First-principles data

According to r2SCAN meta-GGA, BiMg2InO6 (space group R3) has a calculated density of 6.61 g/cm3, an energy relative to competing phases of -4 meV atom⁻¹ and a crystal binding energy relative to isolated atoms of 4.51 eV/atom.

According to r2SCAN+U, Li2Mn3Si2O8 (space group P1) has a calculated density of 3.24 g/cm3 and an energy relative to competing phases of 52 meV atom⁻¹.

At the HSE06 hybrid DFT level, Rb2Cu2Cl5 (space group Ima2) shows a calculated density of 3.13 g/cm3 and an energy relative to competing phases of 26 meV atom⁻¹.

At the r2SCAN meta-GGA level, Y2AuSn (space group Amm2) shows a calculated density of 7.86 g/cm3, an energy relative to competing phases of 16 meV atom⁻¹, a crystal binding energy relative to isolated atoms of 4.63 eV/atom and a DOS at E_F of 0.35 per eV per atom.